{"compound": "amorphous HfO2 with 6.7 OH/nm²", "system": "reaction O-H* + Hf(OtBu)4 → O-Hf(OtBu)3* + tBuOH (Hf(OtBu)4 = tetrakis(tert-butoxo)hafnium) at a full inhibitor layer of trimethoxy(propyl)silane (bound by Si(nPr)(OMe)3 + H* → SiC5H13O2* + CH4O; 2.5 per nm²), 1.19 nm² supercell, gas pressure 10 Pa", "method": "transition-state theory on HSE06-D3(BJ)//r2SCAN+rVV10", "remark": "not checked against measurements; crowded by its periodic images; from a constrained structure, not a true saddle; one patch of a glass that a learned potential made; with estimated vibrations", "log10 of the rate constant of the reaction from the adsorbed state in s⁻¹ (250 °C)": -35.0}
{"compound": "methylated amorphous SiO2 with 2.8 Si-CH3/nm² and 1.4 OH/nm² (model of SiOCH)", "system": "reaction O-H* + Ru(cymene)(chd) → O-Ru(chd)(cymene·H)* (Ru(cymene)(chd) = (1,3-cyclohexadiene)(p-cymene)ruthenium) at a full inhibitor layer of acetic acid (bound by AcOH + OH* → C2H3O2* + H2O; 0.7 per nm²), 1.45 nm² supercell, gas pressure 10 Pa", "method": "transition-state theory on optB88-vdW//r2SCAN+rVV10", "remark": "not checked against measurements; an unconfirmed saddle; one patch of a glass that a learned potential made; the slab may have a lower form; with estimated vibrations", "log10 of the rate constant of the reaction from the adsorbed state in s⁻¹ (250 °C)": -6.4}
{"compound": "amorphous Al2O3 with 7.2 OH/nm²", "system": "reaction [C5H7O2]* + MoOF4 → F* + [C5H7O2]MoOF3* at a full inhibitor layer of acetylacetone (enol) (bound by Hacac + OH* → C5H7O2* + H2O; 3.6 per nm²), less one molecule per cell,, 1.11 nm² supercell, gas pressure 10 Pa", "method": "transition-state theory on optB88-vdW//r2SCAN+rVV10", "remark": "not checked against measurements; one patch of a glass that a learned potential made; the slab has a lower form; with estimated vibrations", "log10 of the rate constant of the reaction from the adsorbed state in s⁻¹ (400 °C)": -0.6}
{"compound": "bare Mo(110)", "system": "reaction Mo-[C3H7Si]* + MoO2Cl2 → Mo-MoOCl2(O[C3H7Si])* at a full inhibitor layer of trichloro(propyl)silane (bound by Si(nPr)Cl3 → SiC3H7* + 3 Cl*; 2.0 per nm²), 1.54 nm² cell, gas at 10 Pa", "method": "transition-state theory on rev-vdW-DF2//r2SCAN+rVV10", "remark": "not checked against measurements; from a constrained structure, not a true saddle; the top may be a constrained point on the way into the layer; with estimated vibrations", "log10 of the rate constant of the reaction from the adsorbed state in s⁻¹ (400 °C)": 10.8}
{"compound": "(0001) face of beta-Si3N4 carrying 6.0 silicon-hydrogen bonds and 6.0 NH groups per square nanometre", "system": "reaction Si-H* + HfCl4 → Si-HfCl3* + HCl, 1.50 nm² supercell, gas pressure 10 Pa", "method": "transition-state theory on optB88-vdW//r2SCAN+rVV10", "remark": "r2SCAN+rVV10 missed its lab check on sticking probabilities; with estimated vibrations", "log10 of the rate constant of the reaction from the adsorbed state in s⁻¹ (250 °C)": -10.7}
{"compound": "bare W(110)", "system": "reaction [C5H14NSi]* + Ta(NtBu)(NMe2)3 → NMe2* + [C5H14NSi]Ta(NtBu)(NMe2)2* (Ta(NtBu)(NMe2)3 = (tert-butylimido)tris(dimethylamido)tantalum) at a full inhibitor layer of (dimethylamino)trimethylsilane (bound by SiMe3(NMe2) → SiC5H14N* + ½ H2; 2.0 per nm²), 1.48 nm² cell, gas at 10 Pa", "method": "transition-state theory on rev-vdW-DF2//r2SCAN+rVV10", "remark": "not checked against measurements; from a constrained structure, not a true saddle; with estimated vibrations", "log10 of the rate constant of the reaction from the adsorbed state in s⁻¹ (250 °C)": -16.8}
{"compound": "amorphous Ta2O5 with 4.7 OH/nm²", "system": "reaction O-H* + Hf(NMe2)4 → O-Hf(NMe2)3* + HNMe2 (Hf(NMe2)4 = tetrakis(dimethylamido)hafnium) at a full inhibitor layer of trimethoxy(propyl)silane (bound by Si(nPr)(OMe)3 + H* → SiC5H13O2* + CH4O; 1.6 per nm²), 1.27 nm² supercell, gas pressure 10 Pa", "method": "transition-state theory on optB88-vdW//r2SCAN+rVV10", "remark": "not checked against measurements; one patch of a glass that a learned potential made; other bonds change too; the slab has a lower form; with estimated vibrations", "log10 of the rate constant of the reaction from the adsorbed state in s⁻¹ (250 °C)": 11.0, "log10 of the reverse rate constant in s⁻¹ (250 °C)": 7.4, "log10 of the reaction probability per collision (250 °C)": 0.0}
{"compound": "clean Ru(0001) surface", "system": "reaction [C5H7O2]* + Ru(chd)(CO)3 → [C5H7O2]Ru(chd)(CO)2* + CO (Ru(chd)(CO)3 = tricarbonyl(1,3-cyclohexadiene)ruthenium) at a full inhibitor layer of acetylacetone (enol) (bound by Hacac → C5H7O2* + ½ H2; 2.5 per nm²), 1.57 nm² supercell, gas pressure 10 Pa", "method": "transition-state theory on optB88-vdW//r2SCAN+rVV10", "remark": "not checked against measurements; an unconfirmed saddle; with estimated vibrations", "log10 of the rate constant of the reaction from the adsorbed state in s⁻¹ (250 °C)": -6.2}
{"compound": "amorphous WO3 with 4.1 OH/nm² (model of the native oxide on W)", "system": "reaction Ru(tmm)(CO)3 → Ru(tmm)(CO)2* + CO (Ru(tmm)(CO)3 = tricarbonyl(trimethylenemethane)ruthenium) at a full inhibitor layer of trimethoxy(propyl)silane (bound by Si(nPr)(OMe)3 + H* → SiC5H13O2* + CH4O; 2.0 per nm²), 1.46 nm² supercell, gas pressure 10 Pa", "method": "transition-state theory on rev-vdW-DF2//r2SCAN+rVV10", "remark": "not checked against measurements; an unconfirmed saddle; one patch of a glass that a learned potential made; with estimated vibrations", "log10 of the rate constant of the reaction from the adsorbed state in s⁻¹ (250 °C)": -8.5}
{"compound": "clean Cu(111) surface", "system": "reaction [C5H4N]* + HfCl4 → Cl* + [C5H4N]HfCl3* at a full inhibitor layer of pyridine (bound by pyridine → C5H4N* + ½ H2; 4.7 per nm²), less one molecule per cell,, 1.48 nm² supercell, gas pressure 10 Pa", "method": "transition-state theory on rev-vdW-DF2//r2SCAN+rVV10", "remark": "not checked against measurements; from a constrained structure, not a true saddle; with estimated vibrations", "log10 of the rate constant of the reaction from the adsorbed state in s⁻¹ (250 °C)": -1.1}
{"compound": "amorphous TiO2 with 4.1 OH/nm²", "system": "reaction BuPO3H2 → O2P(OH)Bu* + H* (by O-H scission; BuPO3H2 = butylphosphonic acid), 1.46 nm² supercell, gas pressure 10 Pa", "method": "transition-state theory on ωB97M-V//r2SCAN+rVV10", "remark": "r2SCAN+rVV10 missed its lab check on sticking probabilities; one patch of a glass that a learned potential made", "log10 of the rate constant of the reaction from the adsorbed state in s⁻¹ (250 °C)": 9.5}
{"compound": "clean Pt(111) surface", "system": "reaction Hf(NMe2)4 → Hf(NMe2)3* + NMe2* (Hf(NMe2)4 = tetrakis(dimethylamido)hafnium) at a full inhibitor layer of 3-hexyne (bound by hexyne → C6H9* + ½ H2; 3.0 per nm²), less one molecule per cell,, 1.67 nm² supercell, gas pressure 10 Pa", "method": "transition-state theory on optB88-vdW//r2SCAN+rVV10", "remark": "not checked against measurements; an unconfirmed saddle; with estimated vibrations", "log10 of the rate constant of the reaction from the adsorbed state in s⁻¹ (250 °C)": -9.4}
{"compound": "model native oxide of Cu: Cu2O(100), bridging OH coverage 5.6 per nm²", "system": "reaction O-H* + MoCp2H2 → O-MoH(C5H5)2* + H2 (MoCp2H2 = bis(cyclopentadienyl)dihydridomolybdenum), 1.43 nm² supercell, gas pressure 10 Pa", "method": "transition-state theory on rev-vdW-DF2//r2SCAN+rVV10", "remark": "this method missed its lab check on sticking probabilities; a higher saddle may lie on the way; an unconfirmed saddle; with estimated vibrations", "log10 of the rate constant of the reaction from the adsorbed state in s⁻¹ (250 °C)": -8.1}
{"compound": "clean TiN (100) facet", "system": "reaction SiPh(OMe)3 → C9H13O3Si* + H* (by C-H scission, with the H going to the surface's N; SiPh(OMe)3 = trimethoxy(phenyl)silane), 1.16 nm² supercell, gas pressure 10 Pa", "method": "transition-state theory on rev-vdW-DF2//r2SCAN+rVV10", "remark": "this method missed its lab check on sticking probabilities; crowded by its periodic images; with estimated vibrations", "log10 of the rate constant of the reaction from the adsorbed state in s⁻¹ (250 °C)": 1.7}